DFT results

- amorphous In-Ga-Zn-O (In:Ga:Zn = 4:1:1), In atom (bonded to 6 O; 3.95 Å from the defect) at interstitial H (charge -1; as H on metal; nearest metals In at 1.8 Å, Zn at 2.1 Å, In at 2.6 Å, Zn at 2.8 Å and In at 3.0 Å): HSE06 on r²SCAN geometries (remark: such values missed their lab check, which had only other elements; a learned potential made the glass; usually not the lowest form at this charge) ¹¹⁵In quadrupolar coupling constant C_Q 163 MHz